Calculated properties

RhNiTlCl6 in P312, trigonal; r2SCAN+U+rVV10; energy of formation: -0.96 eV/atom
AgRb2I3 in Pnma, orthorhombic; r2SCAN+rVV10 shifted to the HSE06 gap; refractive index at long wavelengths: 1.88; electronic permittivity: 3.52; refractive index at 589 nm: 1.93; birefringence at long wavelengths: 0.014; birefringence at 589 nm: 0.020; Abbe number: 21
Ni6VTi in P-6m2, hexagonal; r2SCAN meta-GGA; electrons per atom (filled shells, Ti 3d): 3.0; band centre from the Fermi level (filled shells, Ti 3d): -2.93 eV; electrons per atom (filled shells, V 3d): 3.9; band centre from the Fermi level (filled shells, V 3d): -2.64 eV; electrons per atom (filled shells, Ni 3d): 8.8; band centre from the Fermi level (filled shells, Ni 3d): -2.39 eV
Ti2Ir in I4/mmm, 193Ir Mössbauer spectrum; r2SCAN meta-GGA; isomer shift against Ir metal (Ir): 1.41 mm/s
ZnMn2N in Cmcm, orthorhombic; r2SCAN meta-GGA; plasma frequency: 2.99 eV; rms Fermi velocity: 4.38 ×10⁵ m/s; resistivity times mean free path: 25.7 ×10⁻¹⁶ Ω m²; lowest plasma frequency: 1.93 eV; highest plasma frequency: 4.01 eV; resistivity times mean free path along best axis: 14.0 ×10⁻¹⁶ Ω m²
C13H13BrN2O4 in P-1, triclinic; HSE06 hybrid DFT; computed band gap: 3.01 eV
Al2Ir2NiVTi2 in P-4m2, tetragonal; r2SCAN meta-GGA; bulk over shear modulus: 1.88; longitudinal sound speed: 5.97 km/s; transverse sound speed: 3.33 km/s; mean sound speed: 3.71 km/s; Debye temperature: 458 K; minimum lattice thermal conductivity: 1.2 W/(m K)
Cd4KAsP2 in R-3m, rhombohedral; r2SCAN+rVV10; volume: 24.7 Å³/atom
Ti4N3S in P63/mmc, hexagonal; HSE06 hybrid DFT; computed band gap: 0.00 eV
AcLiOBr2 in P4/nmm, tetragonal; r2SCAN meta-GGA; electron mass (in the ab plane): 0.45 m_e
InGaTeSe in P3m1; r2SCAN+rVV10; distance to the next valence band: 0.23 eV
Pd4MgSr2Si3 in P-4m2, tetragonal; r2SCAN meta-GGA; absorption of a small sphere in water (400 to 700 nm): 34 μm²/μm³; absorption of a small sphere in water (700 to 1350 nm): 6.1 μm²/μm³
C32H24Br4N8O10Zn in P-1, triclinic; r2SCAN+rVV10; distance to the next valence band: 0.02 eV
AlN2H6Br3 in C2/m, monoclinic; r2SCAN+rVV10; electron density of states mass: 0.40 m_e; effective density of conduction states at 300 K: 6.2e+18 per cm³; distance to the next conduction band: 1.10 eV; hole mass: 2.5 m_e; hole density of states mass: 5.2 m_e; effective density of valence states at 300 K: 3e+20 per cm³
YCo2B2C in I4/mmm; r2SCAN meta-GGA; shear modulus: 86.7 GPa; Young's modulus: 226 GPa; Poisson ratio: 0.30; density: 6.20 g/cm³; hydrostatic bulk modulus: 190 GPa; universal anisotropy index: 0.49
Ca2NiIr4Ge3 in P-4m2; r2SCAN meta-GGA; states at the Fermi level: 0.40 per eV per atom
Y5SbTe5 in C2/m; r2SCAN+rVV10; field gradient Vzz (Sb): 3.27 ×10²¹ V/m²; field gradient's asymmetry (Sb): 0.12; quadrupole coupling size (Sb): 42.9 MHz; highest NQR line (Sb): 12.8 MHz
Ti2Nb6Sn in C2/m; r2SCAN meta-GGA; states at Fermi level with spin-orbit coupling: 1.03 per eV per atom
AlCr8V3 in P3m1, trigonal; r2SCAN meta-GGA; states at the Fermi level per eV per atom of its element (V 3d): 0.59; states at the Fermi level per eV per atom of its element (Cr 3d): 0.60; states at the Fermi level per eV per atom of its element (Al 3p): 0.071
Ba2NiZn3Ge4 in P-4m2; r2SCAN meta-GGA; mean Bader basin volume (Ba): 25.0 Å³; mean Bader basin volume (Ni): 16.5 Å³; mean Bader basin volume (Zn): 16.6 Å³; mean Bader basin volume (Ge): 23.2 Å³
La3GaSn6 in Cmmm; r2SCAN meta-GGA; colour CIELAB (L*): 80; colour CIELAB (a*): 2; colour CIELAB (b*): 1; colour CIELAB (C*): 3
SrPt2Sn2 in P21/m; r2SCAN meta-GGA; bulk modulus: 96 GPa
SnInRh2 in I4/mmm, tetragonal, 119Sn Mössbauer spectroscopy; r2SCAN meta-GGA; isomer shift against CaSnO3 or SnO2 (Sn): 1.45 mm/s; quadrupole splitting (Sn): 0.43 mm/s; field gradient Vzz (Sn): -5.17 ×10²¹ V/m²; field gradient's asymmetry (Sn): 0.00
La4Ca2Sb3O2 in I4/mmm, tetragonal; r2SCAN+rVV10; mean interband ε2 from 800 to 2500 nm: 12